crystal  system  functional  remark  result
a-In–Ga–Zn–O with cation ratio In:Ga:Zn = 2:1:2  O atom (bonded to 3 In and 1 Zn; 3.00 Å from the defect) at interstitial H (charge +1; as a hydroxyl; nearest metals Ga at 2.3 Å, Zn at 2.5 Å, In at 2.5 Å, Ga at 2.6 Å and Zn at 2.9 Å)  LAK on r²SCAN geometries  such values missed their lab check; a learned potential made the glass  oxygen-17 quadrupolar coupling C_Q 1.72 MHz
amorphous In-Ga-O with In:Ga = 1:1  O atom (bonded to 1 In and 2 Ga; 3.32 Å from the defect) (the lower in coupling of 2 such) at an O vacancy (charge +2; the missing O was bonded to 2 In and 1 Ga; nearest metals In at 2.1 Å, In at 2.7 Å, Ga at 3.0 Å, Ga at 3.1 Å and Ga at 3.2 Å)  HSE06 on r²SCAN geometries  such values missed their lab check; a learned potential made the glass; includes a lasting rearrangement of the glass  oxygen-17 quadrupolar coupling C_Q 3.27 MHz
amorphous Ga2O3  O atom (bonded to 3 Ga; 3.64 Å from the defect) at interstitial H (charge +1; as a hydroxyl; nearest metals Ga at 2.2 Å, Ga at 2.3 Å, Ga at 2.6 Å, Ga at 2.9 Å and Ga at 2.9 Å)  LAK on r²SCAN geometries  such values missed their lab check; a learned potential made the glass; includes a lasting rearrangement of the glass  oxygen-17 quadrupolar coupling C_Q 4.89 MHz
a-In–Ga–Zn–O with cation ratio In:Ga:Zn = 1:1:2  O atom (bonded to 1 In, 1 Ga and 1 Zn; 2.80 Å from the defect) at an O vacancy holding one H (charge +1; as H on metal; the missing O was bonded to 2 In and 2 Zn; nearest metals Zn at 1.9 Å, In at 2.1 Å, In at 2.5 Å, Zn at 3.0 Å and Ga at 3.4 Å)  HSE06 on r²SCAN geometries  such values missed their lab check; a learned potential made the glass  oxygen-17 quadrupolar coupling C_Q 4.55 MHz
amorphous InGaZnO4 of low density (5.24 g/cm³)  O atom (bonded to 1 In, 1 Ga and 1 Zn; 3.73 Å from the defect) at an O vacancy (charge +2; the missing O was bonded to 2 Ga and 1 Zn; nearest metals Ga at 2.2 Å, Zn at 2.3 Å, Ga at 2.6 Å, Zn at 3.0 Å and Ga at 3.3 Å)  HSE06 on r²SCAN geometries  such values missed their lab check; a learned potential made the glass; the structure isn't a minimum in HSE06; includes a lasting rearrangement of the glass  oxygen-17 quadrupolar coupling C_Q 5.66 MHz
amorphous In-Zn-O with In:Zn = 1:3  O atom (bonded to 4 Zn at 1.87 to 2.26 Å), quenched, defect-free, sample ID 3  r²SCAN with semicore states  such values missed their lab check; a learned potential made the glass  oxygen-17 quadrupolar coupling C_Q 1.78 MHz
a-In–Ga–Zn–O with cation ratio In:Ga:Zn = 1:4:1  O atom (bonded to 3 Ga; 3.96 Å from the defect) at an O vacancy (charge 0; the missing O was bonded to 1 In and 2 Ga; nearest metals Ga at 1.3 Å, Ga at 1.7 Å, In at 2.5 Å, Ga at 3.1 Å and Ga at 3.4 Å)  LAK on r²SCAN geometries  such values missed their lab check; a learned potential made the glass  oxygen-17 quadrupolar coupling C_Q 4.68 MHz
a-In–Ga–Zn–O with cation ratio In:Ga:Zn = 2:1:1  O atom (bonded to 2 In, 1 Ga and 1 Zn at 1.89 to 2.28 Å), quenched, defect-free, sample ID 2  DFT (r2SCAN)  such values missed their lab check; a learned potential made the glass  oxygen-17 quadrupolar coupling C_Q -2.00 MHz; asymmetry η_Q of the quadrupole coupling tensor 0.48
a-In–Ga–Zn–O with cation ratio In:Ga:Zn = 5:1:6  O atom (bonded to 2 In, 1 Ga and 1 Zn at 1.88 to 2.31 Å), quenched, defect-free, sample ID 4  HSE06 on r²SCAN geometries  such values missed their lab check; a learned potential made the glass  oxygen-17 quadrupolar coupling C_Q -2.51 MHz
a-In–Ga–Zn–O with cation ratio In:Ga:Zn = 3:1:2  O atom (bonded to 2 In and 1 Zn at 1.96 to 2.07 Å), quenched, defect-free, sample ID 4  r²SCAN with semicore states  such values missed their lab check; a learned potential made the glass  oxygen-17 quadrupolar coupling C_Q -4.25 MHz
amorphous In-Ga-Zn oxide (In:Ga:Zn = 1:1:4)  O atom (bonded to 1 In and 3 Zn; 3.87 Å from the defect) at interstitial H (charge +1; as a hydroxyl; nearest metals Ga at 2.4 Å, Zn at 2.6 Å, In at 2.6 Å, Ga at 3.1 Å and Ga at 3.5 Å)  LAK on r²SCAN geometries  such values missed their lab check; a learned potential made the glass; the sign means little, as η is near 1  oxygen-17 quadrupolar coupling C_Q -2.27 MHz
a-In–Ga–Zn–O with cation ratio In:Ga:Zn = 4:2:3  O atom (bonded to 3 In and 1 Zn; 3.29 Å from the defect) at an O vacancy holding one H (charge -1; as H on metal; the missing O was bonded to 1 In, 1 Ga and 2 Zn; nearest metals Ga at 1.7 Å, Zn at 2.1 Å, In at 2.5 Å, Zn at 2.9 Å and Zn at 3.5 Å)  HSE06 on r²SCAN geometries  such values missed their lab check; a learned potential made the glass; it may ionize in a larger cell; metals trap two of the electrons, and in HSE06 such forms are almost never as stable as charge +1  oxygen-17 quadrupolar coupling C_Q -2.83 MHz
amorphous In-Ga-O with In:Ga = 1:5  O atom (bonded to 3 Ga at 1.83 to 2.05 Å), quenched, defect-free, sample ID 1  HSE06 on r²SCAN geometries  such values missed their lab check; a learned potential made the glass  oxygen-17 quadrupolar coupling C_Q 3.78 MHz
a-In–Ga–Zn–O with cation ratio In:Ga:Zn = 1:3:6  O atom (of a hydroxyl; neighbours Zn at 1.97 Å (which has 4 O), In at 2.14 Å (5 O); H at 0.970 Å; 0.97 Å from the defect) at interstitial H (charge +1; as a hydroxyl; nearest metals Zn at 2.5 Å, Zn at 2.5 Å, In at 2.7 Å, Ga at 2.9 Å and Zn at 3.0 Å)  DFT (r2SCAN)  such values missed their lab check; a learned potential made the glass; the structure isn't a minimum in HSE06; the sign means little, as η is near 1  oxygen-17 quadrupolar coupling C_Q 7.36 MHz; asymmetry η_Q of the quadrupole coupling tensor 0.89
a-In–Ga–Zn–O with cation ratio In:Ga:Zn = 2:2:1  O atom (bonded to 1 In and 2 Ga at 1.85 to 2.15 Å), quenched, defect-free, sample ID 5  HSE06 on r²SCAN geometries  such values missed their lab check; a learned potential made the glass  oxygen-17 quadrupolar coupling C_Q 5.65 MHz
a-In–Ga–Zn–O with cation ratio In:Ga:Zn = 1:3:2  O atom (bonded to 1 In, 1 Ga and 1 Zn at 1.85 to 2.11 Å), quenched, defect-free, sample ID 2  DFT (r2SCAN)  such values missed their lab check; a learned potential made the glass  oxygen-17 quadrupolar coupling C_Q 4.90 MHz; asymmetry η_Q of the quadrupole coupling tensor 0.62